Within harmonic transition-state theory on optB88-vdW//rev-vdW-DF2, the reaction SiCl2F* → SiClF* + Cl* on Si-terminated C54-TiSi2(111) (remark: the same calculation in rev-vdW-DF2 missed its lab check on barriers; the saddle has no imaginary mode on a rigid slab) is found to have a base-10 logarithm of the forward reaction rate constant in s⁻¹ at 200 °C of 10.1, a base-10 logarithm of the forward reaction rate constant in s⁻¹ at 300 °C of 10.5, a base-10 logarithm of the forward reaction rate constant in s⁻¹ at 400 °C of 10.9 and a log10 of the backward rate constant in site⁻¹ s⁻¹ at 300 °C and unit coverages of 11.9.